DFT results

Stillinger-Weber (force field) predicts that ordered Cd₀.₈Hg₀.₂Te (Cm) has a G_VRH of 18.74 GPa and an E_VRH of 49.01 GPa.